Crystal & Symmetry & Case & Method & Remark & Result & expt. \\
\hline
Ti$_{4}$RuAlC$_{2}$ & P$\bar{6}$m2, #187 & - & r2SCAN & - & cell volume per atom 13.2 Å^3/atom & - \\
L12 HfPt$_{3}$ & Pm$\bar{3}$m, #221 & - & optB88-vdW & without LO-TO splitting & highest-frequency Γ mode without LO–TO splitting 161 cm-1 & - \\
MgCd$_{4}$S$_{2}$Se$_{3}$ & Imm2, #44 & biaxially strained by -3% in the (001) plane & PBEsol & - & ΔE vs. the undeformed cell 7.035 meV per atom; average in-plane normal stress (+ tensile, − compressive) -1.464 GPa & - \\
fluorite CaF$_{2}$ & - & -2.25% uniaxial strain parallel to [111] & HSE06 & - & theoretical bandgap 9.45 eV & unstrained CaF2 (Fm-3m): band gap 12.1 eV (bulk) \\
MoMn2Al & Fm-3m & -4.5% biaxial strain in the (001) plane & PBEsol+SOC & doubtful & DOS near E$_{F}$ (about ±0.2 eV) 1.094 states/eV per atom; largest local magnetic moment (spin contribution) 1.404 μ_B; maximum absolute site-resolved orbital moment m$_{orb}$ 0.023 μ_B & - \\
ordered W$_{0.2}$Mo$_{0.8}$ & R$\bar{3}$m, #166 & - & WC & - & DOS near E$_{F}$ (about ±0.2 eV) 0.575 states/eV per atom & - \\
ordered AuBr$_{0.5}$I$_{0.5}$ & P$\bar{4}$2$_{1}$m, #113 & -0.5% uniaxial strain parallel to [110] & rVV10 & - & ΔE vs. the undeformed cell 0.046 meV per atom; longitudinal stress in uniaxial tension (+) or compression (−) -0.097 GPa & - \\
antiperovskite Y$_{3}$AlC & - & - & PET-OMAD-S (machine-learned potential) & - & G$_{H}$ 67.20 GPa; isotropic Young's modulus in the Voigt–Reuss–Hill (VRH) scheme 157.2 GPa; C$_{11}$ 180.7 GPa; C$_{12}$ 28.63 GPa; C$_{44}$ 61.88 GPa; Poisson's ratio ν$_{H}$ in the Hill approximation 0.170 & - \\